| Compound | System | Method | Remark | Result |
|---|---|---|---|---|
| gas-phase proton-transfer reaction TaBr$_3$I$_2$ + HI → TaBr$_2$I$_3$ + HBr | - | ωB97M-V//ωB97X-D3(BJ) | - | quantum tunnelling correction factor at 100 °C from the Eckart model for the highest transition state 1.2; quantum tunnelling correction factor at 200 °C from the Eckart model for the highest transition state 1.1; quantum tunnelling correction factor at 300 °C from the Eckart model for the highest transition state 1.1; quantum tunnelling correction factor at 400 °C from the Eckart model for the highest transition state 1.1 |
| polar Pca2₁ phase of HfO$_2$ with 3.12 cat.% Si and 3.12 cat.% Ti | zero external stress, single Hf$_{30}$SiTiO$_{64}$ SQS cell, concerted ferroelectric switching via tetragonal geometry | r²SCAN+rVV10 | not checked against measurements; the tetragonal structure is distorted | polarization reversal barrier 49.1 meV per formula unit; total energy change on polarization reversal with the dopant configuration frozen 4.4 meV per formula unit; spontaneous polarization P$_s$ (half the switched charge along c) 49.5 μC cm⁻² |